Within PET-OMat-S (machine-learned potential), Al2Ga2Ni7 in P-6m2, no. 187 is found to have a lowest zone-centre optic mode frequency (negative when imaginary) of -63.62 cm^-1.